Calculated properties

When the reaction Ga (second layer) + Ge (top layer) → Ga (top layer) + Ge (second layer) (direct exchange between the top two layers; the two bonded atoms swap places directly, with no adatom or vacancy to help) on adsorbate-free Ge(001)-(2×1) (in-plane supercell area 2.56 nm²) is calculated with HSE06-D3(BJ)//r²SCAN+rVV10 (remark: not checked against measurements; its electronic state is in doubt), the forward activation energy, maximum minimum-to-transition-state rise is 1.26 eV and the backward barrier, largest climb from a minimum to a saddle is 1.52 eV.
When the loss of one H atom from adsorbed (CH₃)₃CNH₂ to the Ru(0001) surface, leaving CH₃C(CH₂)(CH₃)NH₂* and H*, at a PF₃ precoverage of 2.9 per nm² (slab cell with a surface area of 1.02 nm²) is calculated with RPBE//rev-vdW-DF2, the activation barrier relative to the adsorbed reactant is 1.08 eV and the change in transition-state energy from the clean surface, with both energies relative to the gas is 0.24 eV.
We ran HSE06 on Y on Zr's site in HfZrO4 [Cmmm] and found that its yttrium displacement from the lattice site in the +1 charge state is 0.06 Å.
When the gas-phase dissociative electron attachment e⁻ + Mg(OH)(acac) → Mg(acac)⁻ + OH (acac: acetylacetonato) is calculated with B2GP-PLYP-D3(BJ)//ωB97X-D3(BJ) (remark: not checked against measurements), the 0 K thermochemical threshold energy is 4.39 eV.